In2Ga3As5 (indium gallium arsenide) (Imm2) by HSE06 -> calculated minimum direct band gap 0.753 eV; vs experimental value: Ga0.6In0.4As (alloy, F-43m): band gap 0.9 eV (polycrystal, direct, n-type, extrapolated to 0 K, optical absorption)